Calculated properties

Q: What does DFT-r2SCAN give for Al₅Si (space group P6̄2m, hexagonal)?
A: The plasma frequency ω_p is 11.46 eV, the root-mean-square Fermi velocity is 14.4 ×10⁵ m/s, the product of electrical resistivity ρ and carrier mean free path λ is 5.56 ×10⁻¹⁶ Ω m², the minimum plasma energy ħω_p is 11.25 eV, the maximum plasma frequency is 11.87 eV and the electrical resistivity times electron mean free path (ρ·λ) for transport along the best axis is 5.08 ×10⁻¹⁶ Ω m².

Task: estimate the r²SCAN+rVV10 result for C11H5F4NO (space group P-1).
Answer: principal component of the electric field gradient at the oxygen site -13.6 ×10²¹ V/m², O quadrupolar asymmetry parameter η_Q 0.52, absolute value of the nuclear quadrupole coupling constant of oxygen 8.42 MHz, maximum oxygen nuclear quadrupole resonance (NQR) frequency 2.41 MHz, principal component of the electric field gradient at the nitrogen site -5.98 ×10²¹ V/m² and N quadrupolar asymmetry parameter η_Q 0.33

Measurements on CdTbCsSe3 (Cmcm) find a density of 5.682 g/cm³ (orthorhombic, 153 K, X-ray density).
Q: What does r²SCAN+rVV10 give for CdTbCsSe₃ (space group Cmcm, orthorhombic)?
A: The G is 18.2 GPa, the Young's modulus of elasticity is 44.6 GPa, the negative ratio of transverse to axial strain is 0.23, the volumetric mass density is 5.70 g cm⁻³, the B is 25.8 GPa and the universal elastic anisotropy index is 0.94.

Task: estimate the DFT-r2SCAN result for V₃PtO₉ (space group C2/c, monoclinic).
Answer: d(log moment)/d(log volume) 0.09 and B 40.7 GPa

Task: estimate the DFT-r2SCAN result for NdHF₁₀B₂ (space group P2₁/m, monoclinic).
Answer: splitting of the top two valence bands 0.11 eV

Task: estimate the DFT-r2SCAN result for La2MgNi2 (space group Cmmm).
Answer: bandwidth of hyperbolic dispersion 0.00 eV and mean imaginary dielectric constant ε₂ due to interband transitions at wavelengths of 800 to 2500 nm 37

Q: What does DFT-r2SCAN give for Ti4GaAl (space group C2/m)?
A: The elastic constant C46 is 2.0 GPa.

Q: What does DFT-r2SCAN give for GaCu₂YGe (space group P4/nmm, tetragonal)?
A: The principal component of the electric field gradient at the germanium site is 1.70 ×10²¹ V/m², the Ge quadrupolar asymmetry parameter η_Q is 0.00, the absolute value of the nuclear quadrupole coupling constant of germanium is 8.05 MHz and the maximum germanium nuclear quadrupole resonance (NQR) frequency is 1.34 MHz.